First-principles data

When La2Ir3CuGa4 intermetallic (P-4m2) is calculated with r2SCAN meta-GGA, the electric field gradient Vzz at La is 5.33 ×10²¹ V/m², the EFG asymmetry parameter η at the La site is 0.64, the magnitude of CQ(La) is 26.6 MHz, the frequency of the uppermost La NQR line is 5.44 MHz, the electric field gradient Vzz at Cu is 4.45 ×10²¹ V/m² and the EFG asymmetry parameter η at the Cu site is 0.00.